When Al2CO in R-3m is calculated with r²SCAN, the highest phonon frequency is 931 cm-1, the highest longitudinal phonon frequency at gamma is 931 cm-1, the mean phonon frequency is 473 cm-1, the Debye temperature of the mean phonon frequency is 907 K, the widest phonon gap is 0 cm-1 and the zero point energy is 88.0 meV/atom.
We ran HSE06 + SOC on electrons in Na2SrMg(PO4)2 in C2/c and found that its Seebeck coefficient at 900 K (doping 1e+18 per cm³) is -539 μV/K, its Seebeck coefficient at 900 K (doping 1e+19 per cm³) is -343 μV/K and its Seebeck coefficient at 900 K (doping 1e+20 per cm³) is -160 μV/K.
We ran r²SCAN on AlCu2GaS2Se2 in C2 (temp. 300 K) and found that its lattice thermal conductivity within one 100 nm grain (a) is 2.6 W/(m K), its lattice thermal conductivity within one 100 nm grain (b) is 2.4 W/(m K) and its lattice thermal conductivity within one 100 nm grain (c) is 2.8 W/(m K).
We ran r²SCAN+rVV10 on InGeTe3 in R-3 (remark: without LO-TO splitting) and found that its highest zone-center phonon is 283 cm-1.
When S4SiTl4 in Cc is calculated with r²SCAN+rVV10 (remark: without LO-TO splitting), the highest zone-center phonon is 509 cm-1.
When holes in Sr2SeS in R-3m is calculated with HSE06 + SOC, the Seebeck coefficient at 300 K (doping 1e+18 per cm³) is 469 μV/K, the Seebeck coefficient at 300 K (doping 1e+19 per cm³) is 280 μV/K, the Seebeck coefficient at 300 K (doping 1e+20 per cm³) is 133 μV/K and the Seebeck coefficient at 300 K (doping 1e+21 per cm³) is 44 μV/K.
When holes in Al2SnS4 in Cccm is calculated with HSE06 + SOC, the Seebeck coefficient at 300 K (doping 1e+18 per cm³) is 405 μV/K, the Seebeck coefficient at 300 K (doping 1e+19 per cm³) is 216 μV/K, the Seebeck coefficient at 300 K (doping 1e+20 per cm³) is 90 μV/K and the Seebeck coefficient at 300 K (doping 1e+21 per cm³) is 38 μV/K.
We ran r²SCAN on Ca4IrO6 in R-3c (temp. 600 K) and found that its median free path (heat carriers) is 8.1 nm, its median speed (heat carriers) is 3.1 km/s and its median lifetime (heat carriers) is 1.9 ps.
We ran r²SCAN+U on ZnVSF5 in P-1 and found that its mean phonon frequency (Zn) is 169 cm-1, its mean phonon frequency (V) is 342 cm-1, its mean phonon frequency (S) is 221 cm-1 and its mean phonon frequency (F) is 293 cm-1.
When IrO6Sc2 in P42/mnm is calculated with r²SCAN and HSE06, the electronic permittivity is 6.55, the ionic permittivity is 19.7, the refractive index is 2.56, the birefringence is 0.008, the reflectance below the gap is 0.192 and the electronic polarisability is 16.3 Å³ per formula unit.
When Ag2CdSnTe4 in I-42m (temp. 300 K) is calculated with r²SCAN+rVV10, the cubic forces at classical thermal displacements percent of harmonic is 24, the four phonon percent of heat carrying phonons scattering is 36 and the tunnelling percent of conductivity is 10.
We ran r²SCAN + SOC on stannite-type Cu2MgSe4Sn (remark: The undoped crystal's own electrons and holes change the coefficient by 10 μV/K or more up to 10¹⁸ per cm³ at 300 K, up to 10¹⁹ at 600 K and up to 10²⁰ at 900 K, and the second set's often at heavier doping and lower temperature too. Those values, of which some even have their sign reversed, hang on the gap, and on giving electrons and holes the same relaxation time. r2SCAN usually makes a gap too narrow. HSE06 gives these bands a gap of 0.91 eV) and found that its undoped Seebeck coefficient with scattering by density of states (300 K) is -278 μV/K, its undoped Seebeck coefficient with scattering by density of states (600 K) is -128 μV/K and its undoped Seebeck coefficient with scattering by density of states (900 K) is -86 μV/K.